Computed values

bilayer of H-MoSTe (Te-Mo-S from the bottom) on WSe2 in AbA AbA stacking, site letters run upward, cations lowercase and anions uppercase, layers constrained to equal in-plane lattice constants by rev-vdW-DF2 (remark: not checked against measurements) → electrostatic potential offset between vacuum plateaus (top minus bottom) -1387.2 mV
diffusion of the Si vacancy along the coincidence interface of tetragonal WSi2(110) with N-terminated TiN(111), domain-matched at 4:9 surface unit cells, 0.2° twist, TiN carrying strains of 1.2% and 0.4% by RPBE (remark: the same calculation in r2SCAN missed its lab check; an idealized interface) → defect formation energy at the boundary minus that of the same defect in bulk WSi$_{2}$ -1.05 eV
single N atom inserted into amorphous Ti$_{42}$Si$_{8}$N$_{50}$, individual cell, minimum-energy site, local environment: Ti at 2.00, 2.02, 2.05, 2.12 Å by r2SCAN meta-GGA (remark: a most stable site has a host atom moved to another place, and a lower one may have been missed; a learned potential made the glass) → lowest of the three normal-mode frequencies of nitrogen in a rigid host 380 cm^-1, second-highest of the three vibrational frequencies of N in the frozen host 507 cm^-1, N vib. freq. (highest of 3, fixed host) 540 cm^-1
elementary step CH$_{2}$C* → CHC* + H* at the Al/Rh-terminated (110) surface of RhAl by harmonic transition-state theory on optB88-vdW//rev-vdW-DF2 (remark: the same calculation in rev-vdW-DF2 missed its lab check on barriers) → decadic logarithm of the forward rate coefficient in s⁻¹ at 200 °C 3.5, decadic logarithm of the forward rate coefficient in s⁻¹ at 300 °C 5.2, decadic logarithm of the forward rate coefficient in s⁻¹ at 400 °C 6.4, log10 of the reverse rate constant in s⁻¹ at 300 °C, per site at unit coverages 4.0
loss of neutral NH$_{2}$ from RuF(NH$_{2}$)⁻ to form RuF⁻ in the gas phase by ωB97M-V//ωB97X-D3(BJ) (remark: not checked against measurements) → D(0 K) 3.68 eV
α-quartz SiO2 (P3221), Os on Si's site, charge +1, spin 1/2, about C2 symmetry, nucleus: Si with 4 O at 1.59 to 1.67 Å, 3.15 Å from the atom with the most spin, mean of 2 alike by PBEsol on HSE06 geometries → atomic spin population (Voronoi partitioning) 0.007 electrons
gas-phase ion-pair dissociation e⁻ + NbO$_{2}$Br → NbOBr⁺ + O⁻ + e⁻ by CCSD(T)//ωB97X-D3(BJ) (remark: not checked against measurements; some of this molecule's thresholds have a large triples correction) → thermodynamic energy threshold E$_{thr}$ at 0 K 13.24 eV
B19 AuCd (Pmma), (001) surface orientation, in-plane transport direction orthogonal to [010], no grain boundaries, purely diffuse surface scattering by r²SCAN + a Boltzmann size-effect model (remark: not checked against measurements; its bulk resistivity comes from a calculation that missed its lab check) → resistivity of a 5 nm wide square wire at 295 K 26.0 uOhm cm, resistivity of a 10 nm wide square wire at 295 K 16.1 uOhm cm, resistivity of a 20 nm wide square wire at 295 K 11.2 uOhm cm
reaction TiCpCl2* → TiCl2* + (Cp)* on Si-terminated C54-TiSi2(111) by r²SCAN+rVV10//rev-vdW-DF2 (remark: the same calculation in rev-vdW-DF2 missed its lab check; the saddle is mainly another motion than the bond's breaking) → activation barrier relative to the adsorbed reactant 1.09 eV
CH$_{3}$CH(CH$_{2}$)CH$_{3}$ transfer from adsorbed CpAl(CH$_{3}$CH(CH$_{2}$)CH$_{3}$)2 to the Al/Sc-terminated Al$_{3}$Sc(111) surface to leave adsorbed CpAl(CH$_{3}$CH(CH$_{2}$)CH$_{3}$) by RPBE//rev-vdW-DF2 → transition-state level on the energy profile, with the gas-phase reactant as zero 1.02 eV
gas-phase reaction Ga(OiPr) → Ga + OiPr by PBE0-D3(BJ) (remark: not checked against measurements) → bond strength as the dissociation enthalpy at T = 298 K 386.1 kJ/mol, entropy change of the reaction at 298 K and 1 bar 116 J/(mol K)
hydroxylated m-HfO$_{2}$(-111) with terminal and bridging OH coverages of 2.3 and 2.3 nm⁻², surface O atom (bonded to 3 Hf, and to Hf of the adsorbate; 1.2 Å below the adsorbate-free surface's top heavy atom) beside the adsorbed product of the step O-H* + Hf(NEt2)4 → O-Hf(NEt2)3* + HNEt2, areal coverage of 0.76 per square nanometer by HSE06 ΔSCF on r²SCAN+rVV10 geometries (remark: its lab check passed, but had no case like this; the product may have lower forms) → O 1s BE (vs. E$_{vac}$ of the adsorbate-free surface, one-point calibration to experiment) 535.09 eV, O 1s binding energy shift relative to the substrate peak -0.11 eV